DFT results

Ca2ZnNAs (P21/m) by N12 (remark: doubtful) → orientationally averaged electronic relative permittivity ε_r,∞ 10.48, mean long-wavelength refractive index 3.237
In₃Rh₃Nb₃LiNa₂ (No. 44) by GGA-PBEsol (remark: doubtful) → orientationally averaged electronic relative permittivity ε_r,∞ 28.74, mean long-wavelength refractive index 5.361
Li8TeS3 (Pm-3m) by GGA-PBEsol → orientationally averaged electronic relative permittivity ε_r,∞ 4.299, mean long-wavelength refractive index 2.073, n_e − n_o 0.000
Sr₄As₂Te (No. 227) by r²SCAN+D4 → orientationally averaged electronic relative permittivity ε_r,∞ 4.890, mean long-wavelength refractive index 2.211, n_e − n_o 0.000